The reaction O-H* + POCl3 → O-POCl2* + HCl (first ligand exchange) on α-cristobalite SiO2(101) with a single-silanol surface concentration of 4.9 × 10¹⁴ cm⁻² (lateral cell size 1.63 nm²) was studied in r2SCAN+rVV10, where its final length of the P-O bond formed in the reaction equals 1.55 Å.